First-principles data

When cubic V₆RuTl in Pm3̄ is calculated with r²SCAN, intrinsic part, bands filled at 300 K, the spin Hall conductivity in r2SCAN is -193 ħ/e S/cm and the spin Hall conductivity in r2SCAN with the spin along its own flow is 3 ħ/e S/cm.